Crystal; Symmetry; System; Functional; Remark; Result
shorted BaTiO₃-based FeCAP (P4mm phase, (001) orientation) with Ir(001) electrodes; -; 16 cation planes thick, ending in TiO2 below and BaO above, fcc Ir strained to fit the film, abrupt single-domain model, at the top electrode; TASK on r2SCAN+rVV10 geometries; "the same calculation in r2SCAN+rVV10 missed its lab check; carriers spilled into the film in r2SCAN+rVV10, so barriers and fields reflect a pinned band edge, not the interface; includes any change in the interface's bonding"; electron barrier with polarization pointing away from the electrode minus that with it pointing toward the electrode -1.22 eV
aqueous conversion of [Ga(C4H5NO2)(OH)(H2O)4]²⁺ (octahedral, singlet, ligand bound by 1 carbonyl O, protonated at amide N) to [Ga(C4H4NO2)(H2O)5]²⁺ (octahedral, singlet, ligand bound by 1 amide N); -; "balanced by liquid water; ligand, in any protonation state: succinimidate"; ωB97M-V/SMD//B3LYP-D4 with 12 explicit outer waters and a learned potential's vibrations; "not checked against measurements; unsure by about 10 kJ/mol"; change in standard Gibbs free energy at 25 °C 12.0 kJ/mol
one extra H2O molecule (intact or dissociated into two OH groups) in amorphous In-Ga-Zn-O (In:Ga:Zn = 1:1:2); -; at a site beside a void where it rests at charge 0 as two hydroxyls, with O bonded to Ga at 1.88 Å, In at 2.18 Å, and O bonded to Zn at 1.99 Å, Ga at 2.06 Å, Zn at 2.09 Å; HSE06 (relaxed in HSE06); "a learned potential made the glass; not checked against measurements, and a related check on crystals missed; one site in one model"; E(2 OH) − E(intact molecule) -0.39 eV
reaction Mo(N(CH3)2)(NH2)* → Mo(N(CH3)2)* + NH2* on Mo/N-terminated β-Mo2N(001); -; -; RPBE//rev-vdW-DF2; -; Ea from the adsorbed reactant 1.12 eV
first intermediate in the aqueous cleavage of the Si-O bond of Si(OSiH3)2(OH)-OSiH3 (a cluster model of SiO2) by water (helped by H2SO4); -; "3 further explicit waters, etchant at 1 mol/L, its parts already together, associative path; at this point: adduct"; ωB97M-V/SMD//B3LYP-D4; -; "Wiberg bond order between the central Si and the leaving O 0.55; intrinsic atomic orbital (IAO) charge on the Si center 1.88 e; net atomic charge of the leaving O from IAO population analysis -0.98 e"
0.25 ML O(hcp)/Ru(0001)-(2×2); -; C atom (bonded to 2 H and O, and to Ru of the surface) of intact adsorbed HCHO, surface concentration Γ = 0.99 nm⁻²; PBEsol ΔSCF on r2SCAN+rVV10 geometries; not checked against measurements; C 1s binding energy shift relative to C bonded to 2 H and O in gas-phase HCHO, with the work function of the adsorbate-free surface added -5.13 eV
amorphous InGaZnO4; -; "O atom (neighbours Ga at 1.97 Å (which has 4 O), Zn at 2.04 Å (4 O), Zn at 2.09 Å (4 O), In at 2.17 Å (4 O); 3.3 Å from the defect) at an O vacancy holding one H (charge 0; as H on metal; the missing O was bonded to 2 In, 1 Ga and 1 Zn; nearest metals Ga at 2.1 Å, In at 2.2 Å, Zn at 2.3 Å, In at 2.3 Å and Zn at 3.3 Å)"; DFT (r2SCAN); "a learned potential made the glass; the structure isn't a minimum in HSE06; it may ionize in a larger cell; this form is never the stable one in HSE06"; "integrated s spin density within the atom's PAW sphere 0.006 electrons; p component of the local spin magnetization in the PAW sphere 0.044 electrons"
Ti–O bond cleavage in Ti(OH)₃-OTi(OH)₃ (TiO₂ cluster model) by HF₂⁻ and NH₄⁺ in aqueous solution; -; with 3 extra waters treated explicitly, 1 mol L⁻¹ preassembled etchant, metal first coordinates the incoming group; ωB97M-V/SMD//B3LYP-D4; "this method missed its lab check; includes the metal's uptake of water; the metal may hold too few waters; forms with a further bridge, which can be much lower, were left out"; electronic energy of the post-reaction complex with respect to the separated reactants -113.4 kJ/mol
the aqueous cleavage of the Si-P bond of SiH2(OH)-PH2 (a cluster model of phosphorus-doped silicon) by water; -; 3 further explicit waters, in pure water, associative path; PBE0-D3(BJ)/SMD//B3LYP-D4; this method missed its lab check; "Gibbs free energy of the reactant complex relative to the separated reactants at 25 °C 12.3 kJ/mol; G(TS1) − ΣG(isolated reactants) at 25 °C (Si–O bond formation and 3 H transfers) 83.4 kJ/mol; G_rel of the intermediate (adduct, 25 °C, separated reactants as reference) 74.7 kJ/mol; ΔG‡ of TS2 (Si–P scission with 3 H transfers, 25 °C) measured from the separated reactants 88.8 kJ/mol; Gibbs free energy of the product complex relative to the separated reactants at 25 °C -54.0 kJ/mol"
e + HfCl₃(OCH₂CF₃) → OCH₂CF₃ + HfCl₃+ + 2e (dissociative ionization, gas phase); -; -; r2SCAN-D4//ωB97X-D3(BJ); not checked against measurements; thermochemical threshold at 0 K 12.98 eV
gas-phase dissociative electron attachment e⁻ + Hf(MeCp)Me → HfMe + MeCp⁻; -; -; ωB97M-V//ωB97X-D3(BJ); "not checked against measurements; spin-contaminated"; thermochemical threshold at 0 K 2.70 eV
wurtzite-type GaN with lutetium substituted on 8.33% of the cation sites; -; zero stress, single Ga₄₄Lu₄N₄₈ SQS, homogeneous polarization switching via the nonpolar h-BN-like phase; HSE06 on r2SCAN+rVV10 geometries; -; computed VBM–CBM gap (at the transition state) 2.61 eV
gaseous AuO⁺; -; triplet, cation of: gold monoxide; ωB97X-D3(BJ); -; d(Au–O) 1.937 Å
dehydrated a-SiO₂ (1.4 free OH nm⁻², strained and exposed Si); -; reaction BCl3 → BCl2* + Cl*, lateral cell area: 1.45 nm²; r2SCAN+rVV10; "not checked against measurements; one patch of a glass that a learned potential made; the slab has a lower form"; reaction energy from the separated reactants to the adsorbed products -2.00 eV
bare Mo(110) versus amorphous Si3N4 with 4.3 NH2 and 4.3 NH per nm²; -; "initial uptake of Mo(C6H6)2 after the inhibitor acetic acid (100 Pa; a layer with a one-molecule gap in each cell wherever it stays), precursor at 10 Pa"; transition-state theory on optB88-vdW//r2SCAN+rVV10 (no better than guessing on published processes); "r2SCAN+rVV10 missed its lab check on sticking probabilities; first steps on ideal surfaces, not a film's selectivity; one patch of a glass that a learned potential made; the slab has a lower form; this approach missed its lab check on selectivity; uptake on Si3N4 is rough"; log10 of the uptake selectivity for Mo(110) over Si₃N₄ (ratio of rates) at 150 °C 1.8
rock salt MgO; -; nitrogen substitutional on oxygen, charge +2, spin 1/2, about C2v symmetry, nucleus: Mg with 5 O at 1.93 to 2.16 Å and 1 N at 1.98 Å, 1.98 Å from the atom with the most spin, mean of 2 alike; PBEsol on HSE06 geometries; "this charge is never the stable one; the isotropic part lacks core polarization"; "isotropic part of the ²⁵Mg hyperfine tensor 2.02 MHz; anisotropic ²⁵Mg hyperfine coupling constant b (A∥ = a + 2b) -0.27 MHz"
(111)-oriented silicon in which every top surface atom carries one H atom; -; "etch step H2O2(g) → H2O (near the surface, with no covalent bond to it) + O (on a further Si and a further H), with the surface's Si-H parted (the first reaction of H2O2 near the Si-Si back bond of (*Si)Si(OH)3; once the site has reacted with 2 H2O), periodic slab with a lateral area of 1.15 nm²"; transition-state theory on HSE06-D3(BJ)//r2SCAN+rVV10; "r2SCAN+rVV10 missed its lab check on barriers; another bond may react more easily"; "log10(r/s⁻¹) for barrier crossing per vacant site from the gas at 1 Torr and 25 °C -7.8; log10(r/s⁻¹) for barrier crossing per vacant site from the gas at 1 Torr and 250 °C -4.0; log10(r/s⁻¹) for barrier crossing per vacant site from the gas at 1 Torr and 600 °C -1.9; decadic logarithm of the barrier-crossing rate constant in s⁻¹ from the adsorbed state at 25 °C -5.2; decadic logarithm of the barrier-crossing rate constant in s⁻¹ from the adsorbed state at 250 °C 2.2; decadic logarithm of the barrier-crossing rate constant in s⁻¹ from the adsorbed state at 600 °C 6.2"
tetragonal rutile SnO₂; -; aluminum substitutional on tin, charge 0, spin 1/2, about C2v symmetry, nucleus: O with 1 Al at 1.95 Å and 2 Sn at 2.06 to 2.07 Å, 2.74 Å from the atom with the most spin, mean of 4 alike; DD-PBE0 on HSE06 geometries; -; "isotropic hyperfine interaction with the oxygen-17 nucleus -3.21 MHz; electron–nuclear dipolar coupling constant T for ¹⁷O (A∥ = A_iso + 2T) -4.87 MHz; ¹⁷O quadrupolar coupling constant CQ 5.52 MHz; net spin within the atom's Voronoi cell 0.026 electrons"
β-Si₃N₄; -; iridium substitutional on silicon, total magnetic moment 1 μB for q = 0 and 2 μB for q = -1; HISS; the spin is unsure; "mass-weighted structural difference ΔQ = (Σ mi ΔR_i²)^½ between charge states 0 and -1 1.41 amu^½ Å; ΔR_max between charge states 0 and -1 0.13 Å"
antipolar o-ZrO₂ (010) film (Pbca, freestanding, 6 cation layers thick); -; H₂O adsorbed on both surfaces at 2 per 51 Å² each, indexed to lattice parameters 10.1, 5.3 and 5.1 Å; r2SCAN+rVV10; not checked against measurements; "energy with respect to the bulk monoclinic (P21/c) phase and isolated H₂O at 0 K 166.0 meV per cation; parent bulk phase energy with the monoclinic (P21/c) bulk set to zero 21.0 meV per cation"
reaction iPr-amd* → CH3CH(CH3)NC(CH3)NC(CH3)CH3* + H* on Cu(111); -; iPr-amd: N,N'-diisopropylacetamidinate; harmonic transition-state theory on RPBE//rev-vdW-DF2; -; "log₁₀ of the forward rate constant kf (s⁻¹) at 200 °C 2.0; log₁₀ of the forward rate constant kf (s⁻¹) at 300 °C 3.9; log₁₀ of the forward rate constant kf (s⁻¹) at 400 °C 5.3; log10 of the site-normalized backward rate constant in s⁻¹ at unit coverages, 300 °C 11.6"
Cp adsorbed on Ru/Si-terminated CsCl-type RuSi(110); -; -; rev-vdW-DF2; this method missed its lab check; E_f (vs. CH₄(g), H₂(g)) 5.10 eV
polar orthorhombic (Pca21) ZrO₂ with Y on 9.38% of the cation sites and V on 9.38% of the cation sites; -; fully relaxed, single Zr₂₆Y₃V₃O₆₄ SQS; r2SCAN+rVV10; the polar phase is strongly distorted; "one third of the trace of the static dielectric tensor at fixed strain 38.8; clamped static relative permittivity along a (long axis) 30.4; low-frequency dielectric constant along [010], clamped cell 34.8; static k value along the polar c axis at fixed strain 51.4"
Hf₀.₅Zr₀.₅O₂ in the tetragonal P42/nmc phase; -; epitaxial constraint: polar phase (111), biaxial strain 0%, orientation of lowest energy for this phase, 1 SQS, Hf₁₆Zr₁₆O₆₄; DFT (r2SCAN); the same calculation in r2SCAN+rVV10 missed its lab check; energy referenced to the polar Pca21 film 56.8 meV per formula unit
Al₃Sc; #221; zinc substitutional on aluminum, chemical potentials bounded by the elemental phases or spontaneous vacancy formation, competing compounds not considered; optB86b-vdW on r2SCAN geometries; not checked against measurements; "dissolution energy of Zn from bulk Zn (Al-rich) 0.03 eV; dissolution energy of Zn from bulk Zn (Sc-rich) -0.61 eV"
(101̄0)-oriented Al₂O₃ surface; #167; α-Al2O3 structure type, 12.4 Å slab optimized in a (1×1) cell, interlayer distance 1.15 Å at the cut, top and bottom terminated by O; DFT (r2SCAN); "may depend on the slab's thickness; may be a surface state"; E_vac − E_HOMO 7.24 eV
gaseous WBr; -; -; PBE0-D3(BJ); -; "d_W-Br (central atom-ligand bond) 2.409 Å; IAO partial charge of the central W atom 0.39 e; q(W) of the central atom from Bader analysis 0.54 e"
reactant complex (RC) of the protolysis AlCl₃(g) + CH₃OH(g) → Al(CH₃O)Cl₂(g) + HCl(g); -; singlet state; r2SCAN-D4//ωB97X-D3(BJ); not checked against measurements; enthalpy at 298 K with respect to the infinitely separated reactants -131.7 kJ/mol
a stack of α-In2Se3-type Ga2Se3 (fourfold side up), α-In2Se3-type Ga2Se3 (fourfold side down) and α-In2Se3-type Ga2Se3 (fourfold side up) (bottom to top) in AcBbA BcCaB CbAaC stacking; -; sites lettered from the bottom, anions in capitals; optB86b-vdW; not checked against measurements; "atom-averaged electrostatic potential of layer 2 minus that of layer 1 (counting from the bottom) -14.0 mV; atom-averaged electrostatic potential of layer 3 minus that of layer 2 (counting from the bottom) 49.1 mV"
Ti₂AlN; #194; molybdenum diffusion via vacancies, Al-site substitutional–vacancy pair, vacancy also on the Al site; PBEsol on r2SCAN geometries; the same calculation in r2SCAN missed its lab check; Q at fixed vacancy concentration 0.88 eV
H₂ on N(CH₃)₂/Mo(110) at a precoverage of 2.7 N(CH₃)₂/nm²; -; simulation cell of 1.12 nm² in the surface plane; RPBE//rev-vdW-DF2; "the same calculation in rev-vdW-DF2 missed its lab check on clean surfaces; an adsorbed state may be short-lived"; adsorption energy (negative values indicate binding) -0.18 eV
pristine (1̄11) facet of m-HfO₂; -; In atom (bonded to 3 C, and to O of the surface) of intact adsorbed InMe3, surface concentration Γ = 0.76 nm⁻²; PBEsol ΔSCF on r2SCAN+rVV10 geometries; not checked against measurements; XPS chemical shift of In 3d5/2 referenced to In bound to 3 C in gaseous In(CH3)3 -1.42 eV